Calculated properties

formula, space group, case, method, remark, result
scission of the germanium–oxygen bond in Ge(OH)3-OSiH3 (a molecular model for the oxide of SiGe) by HF in water, -, "4 further explicit waters, etchant at 1 mol/L, associative path", ωB97M-V/SMD//B3LYP-D4, this method missed its lab check, gas-phase ΔEel part of the activation Gibbs energy at 25 °C -59.7 kJ mol⁻¹; continuum solvation term of the activation Gibbs energy ΔG‡ at 25 °C 28.2 kJ mol⁻¹; ΔZPE term of the free-energy barrier ΔG‡ at 25 °C 10.4 kJ mol⁻¹; thermal enthalpy correction to ΔG‡ (excluding ZPE) at 25 °C -3.5 kJ mol⁻¹; entropic contribution (−TΔS‡) to the Gibbs free energy of activation at 25 °C 63.5 kJ mol⁻¹
"fluorinated bixbyite Y2O3(111), F areal density 3.1 × 10¹⁴ cm⁻²", -, "ligand transfer F* + TiCl4 → Cl* + TiFCl3, which hands Cl to a top Y atom (originally bonded to 3 O and 3 F), 1.94 nm² cell", ωB97M-V//r2SCAN+rVV10, not checked against measurements; the reagent may bind far more strongly at the surface's O, adsorption energy of the unreacted molecule (negative = exothermic) -2.72 eV
γ-InSe:Si (R3m) with 2% of In replaced by Si (3.4 × 10^20 cm^-3), -, "bulk layered crystal, periodic array of neutral dopants, site beside 3 Se and 1 In (in its layer's lower half, along z), at the undoped r2SCAN+rVV10 lattice, site symmetry 3m, no spin-orbit coupling", LAK on r2SCAN+rVV10 geometries, "the same calculation in HSE06 missed its lab check; another form is close in energy, and other methods may prefer it", computed doping-induced band gap change between the host-like band edges -0.033 eV
amorphous In-Ga oxide (In:Ga = 1:5), -, "O atom (neighbours Ga at 1.82 Å (which has 4 O), Ga at 1.88 Å (4 O), Ga at 2.04 Å (4 O); 2.3 Å from the defect) at an O vacancy (charge 0; the missing O was bonded to 3 Ga; nearest metals Ga at 1.5 Å, Ga at 1.6 Å, Ga at 2.2 Å, Ga at 3.5 Å and Ga at 3.9 Å), 1 eV broadening, energy scale calibrated to ZnO's measured peak", r2SCAN with a full core hole, such values missed their lab check; a learned potential made the glass, "E_onset (O K-edge, σ = 0.25 Mb) 532.47 eV; O K-edge XAS centroid (528–548 eV) 538.63 eV; photon energy of the 1st of 4 absorption maxima at the oxygen K edge 534.4 eV; hν at the 2nd of 4 O K-edge absorption maxima 536.1 eV; energy of the 3rd of 4 absorption maxima at the oxygen K edge 539.5 eV; oxygen K-edge absorption peak energy (4th of 4 peaks) 545.2 eV"
AlSc, #221, "vacancy-mediated Co diffusion, on Al's site, paired with a vacancy of Al", optB86b-vdW on r2SCAN geometries, "the same calculation in r2SCAN missed its lab check; the whole cell distorts, so it may depend on the cell's size; an upper bound", diffusion activation energy at constant vacancy concentration 2.32 eV
HI on Ir(111) with 5.8 preadsorbed I atoms per nm², -, 1.03 nm² cell, rev-vdW-DF2, -, net atoms-in-molecules (AIM) charge of the adsorbate -0.34 e; adsorption-induced work function change 0.60 eV; upper end of the adsorbate's harmonic vibrational spectrum 1223 1/cm
gaseous TeMeBr, -, name: bromo(methyl)tellurium, binary-encounter-Bethe (BEB) theory on G0W0 levels//ωB97X-D3(BJ), not checked against measurements, ionization rate constant Kiz for Maxwellian electrons at Te = 2 eV 8.8e-16 m³/s; ionization rate constant Kiz for Maxwellian electrons at Te = 3 eV 5.4e-15 m³/s; ionization rate constant Kiz for Maxwellian electrons at Te = 5 eV 2.8e-14 m³/s; ionization rate constant Kiz for Maxwellian electrons at Te = 10 eV 1.2e-13 m³/s
oxygen-vacancy–fluorine complex near the interface of an amorphous HfO2 film on amorphous InGaZn4O7, -, 1.8 Å into the amorphous HfO2 from interface 1, HSE06 hybrid DFT, one site in one model; the defect moves or rebonds away from this site; a lower structure may be missing; not checked against measurements, "binding energy of F relative to interstitial F at 4.1 Å into the amorphous HfO2, positive for bound, EF at the a-InGaZn4O7 VBM 0.04 eV; F binding energy relative to interstitial F 4.1 Å into a-HfO2, positive if bound, EF at midgap of a-InGaZn4O7 0.04 eV"
Aurivillius-phase strontium bismuth tantalum oxide, #36, "As substituting for Ta, with the pure elements as reservoirs", r2SCAN with HSE06 band edges, not checked against measurements, defect formation energy with EF halfway between the VBM and CBM 7.00 eV; preferred defect charge q with the electron chemical potential at mid-gap 0.00 e
monoclinic zirconium(IV) oxide, #14, "C–Si complex (C_O–Si_Zr), charge -1, spin 1/2, on the O site with 4 Zr at a mean 2.21 Å, about C1 symmetry, nucleus: O with 3 Zr at 2.04 to 2.17 Å, 3.12 Å from the atom with the most spin", HSE06 hybrid DFT, this charge is never the stable one, net p-electron spin within the atom's projector augmented-wave sphere 0.014 electrons
otherwise clean germanium (001)-(2×1) surface, -, "reaction AsH* → As* + H* (decomposition of an adsorbed fragment; the group's H moves to a surface Ge atom that is two bonds from its site) bridging the two atoms of one dimer (Ge and Ge), 2.56 nm² cell", transition-state theory on RPBE//r2SCAN+rVV10, r2SCAN+rVV10 missed its lab check on barriers, log10 of the rate constant in s⁻¹ at 300 °C 3.9; log10 of the rate constant in s⁻¹ at 400 °C 5.2; log10 of the rate constant in s⁻¹ at 500 °C 6.2
conversion of the ring species cyclo[CH(CH2CH3)CH2CH2CH2CH2]* to cyclo[C(CH2CH3)CH2CH2CH2CH2]* with release of H* onto Co/Si-terminated CoSi2(110), -, -, RPBE//rev-vdW-DF2, "the reactant is unbound in this method, so this means little", "forward barrier Ea,fwd, referenced to the adsorbed reactant 1.43 eV"